DFT results

With r2SCAN+D4, we obtain for UO2F2 [R-3m] a net magnetic moment of 0.00 μB/atom.